{"compound": "pseudomorphic niobium on molybdenum (110)", "method": "r²SCAN+rVV10", "epitaxial strain vs. relaxed bcc (110) of the film material (tension > 0) [%]": -4.6}
{"compound": "pseudomorphic molybdenum on vanadium (110)", "method": "r²SCAN+rVV10", "epitaxial strain vs. relaxed bcc (110) of the film material (tension > 0) [%]": -5.3}
{"compound": "pseudomorphic iridium on silver (110)", "method": "r²SCAN+rVV10", "lattice misfit of the film to the substrate, relative to the film's own fcc (110) (positive = film under tensile strain) [%]": 6.3}
{"compound": "pseudomorphic Ir on W(100)", "method": "r²SCAN+rVV10", "lattice misfit of the film to the substrate, relative to the film's own fcc (100) (positive = film under tensile strain) [%]": 16.6, "in-plane misfit strain with respect to bcc (100) of the same atomic volume (positive in tension) [%]": 3.9}
{"compound": "pseudomorphic zinc on iridium (111)", "method": "r²SCAN+rVV10", "film strain from lattice mismatch, own HCP (0001) reference (+ = tensile, − = compressive) [%]": 4.5, "lattice mismatch strain of the film against fcc (111) at the same volume per atom (positive if the film is stretched) [%]": -0.3}
{"compound": "pseudomorphic platinum on hafnium (0001)", "method": "r²SCAN+rVV10", "lattice misfit of the film to the substrate, relative to the film's own fcc (111) (positive = film under tensile strain) [%]": 14.8}
{"compound": "pseudomorphic Ir on Pd(110)", "method": "r²SCAN+rVV10", "lattice misfit of the film to the substrate, relative to the film's own fcc (110) (positive = film under tensile strain) [%]": 1.5}
{"compound": "pseudomorphic silver on zirconium (0001)", "method": "r²SCAN+rVV10", "lattice misfit of the film to the substrate, relative to the film's own fcc (111) (positive = film under tensile strain) [%]": 12.2}
{"compound": "pseudomorphic iridium on niobium (100)", "method": "r²SCAN+rVV10", "lattice misfit of the film to the substrate, relative to the film's own fcc (100) (positive = film under tensile strain) [%]": 21.5, "in-plane misfit strain with respect to bcc (100) of the same atomic volume (positive in tension) [%]": 8.2}
{"compound": "pseudomorphic zirconium on niobium (100)", "method": "r²SCAN+rVV10", "lattice mismatch strain of the film against fcc (100) at the same volume per atom (positive if the film is stretched) [%]": 2.8}
{"compound": "pseudomorphic Zr on clean TiC(100)", "method": "r²SCAN+rVV10", "lattice mismatch strain of the film against fcc (100) at the same volume per atom (positive if the film is stretched) [%]": -4.7}
{"compound": "pseudomorphic Os on monolayer h-BN", "method": "r²SCAN+rVV10", "film strain from lattice mismatch, own HCP (0001) reference (+ = tensile, − = compressive) [%]": -8.5}